Crystal & Space group & expt. & Functional & Result \\
\hline
NaTa14Nb4S4 & P4/mmm & - & r2SCAN & density 11.85 g/cm³; energy above competing phases 30 meV/atom; cohesive energy 6.95 eV/atom; states at Fermi level 0.68 per eV per atom \\
CoVO4 & Imma & - & r2SCAN+U & density 5.14 g/cm³ \\
LiAgF$_4$ & C2/c & - & r2SCAN+rVV10 & density 4.54 g/cm³; energy above competing phases -48 meV/atom; cohesive energy 3.29 eV/atom \\
CsTlTe & Pnma & - & r2SCAN & density 5.84 g/cm³; energy above competing phases -51 meV/atom; cohesive energy 2.54 eV/atom \\
RbClO$_4$ & P6$_2$22 & RbClO4 (Pnma): density 3.01 g/cm³ & r2SCAN+rVV10 & density 2.35 g/cm³; energy above competing phases 69 meV/atom; cohesive energy 2.96 eV/atom \\
Ca$_8$Gd$_{15}$AuO$_{32}$ & C2/m & - & HSE06 & density 6.13 g/cm³; energy above competing phases 86 meV/atom \\
Zr$_3$Ta$_2$N$_6$ & R$\bar{3}$m & - & r2SCAN & density 8.90 g/cm³; cohesive energy 6.98 eV/atom; states at Fermi level 0.349 per eV per atom \\
ReMnB4 & Pmma & - & r2SCAN & density 9.30 g/cm³; energy above competing phases 73 meV/atom; cohesive energy 6.20 eV/atom; states at Fermi level 0.19 per eV per atom \\
K$_3$V$_5$O$_{14}$ & P31m & - & r2SCAN & density 3.02 g/cm³; energy above competing phases -12 meV/atom; cohesive energy 5.53 eV/atom \\
Mg$_2$GaSbN$_4$ & Pc & - & r2SCAN+rVV10 & density 4.80 g/cm³; energy above competing phases 7 meV/atom; cohesive energy 4.21 eV/atom \\
TaFeGe & F-43m & - & r2SCAN & density 10.86 g/cm³; energy above competing phases 145 meV/atom; cohesive energy 5.63 eV/atom; states at Fermi level 0.31 per eV per atom \\
Ti$_9$Ga$_4$B$_{12}$ & P$\bar{6}$m2 & - & r2SCAN & density 5.10 g/cm³; energy above competing phases 37 meV/atom; cohesive energy 6.02 eV/atom; states at Fermi level 0.30 per eV per atom \\
Mg$_2$Ni$_3$P & R$\bar{3}$m & - & r2SCAN & density 5.62 g/cm³; energy above competing phases -42 meV/atom; cohesive energy 3.94 eV/atom; states at Fermi level 0.52 per eV per atom \\
Y4PoTe5 & Fdd2 & - & r2SCAN+rVV10 & density 5.71 g/cm³; energy above competing phases 0 meV/atom; cohesive energy 4.86 eV/atom \\
PbY2WO7 & Cmcm & - & r2SCAN & density 7.37 g/cm³; energy above competing phases 79 meV/atom; cohesive energy 6.39 eV/atom \\
AuHf$_{30}$SbC$_{15}$Br$_{29}$ & Cm & - & r2SCAN & density 7.85 g/cm³; cohesive energy 5.89 eV/atom; states at Fermi level 0.09 per eV per atom \\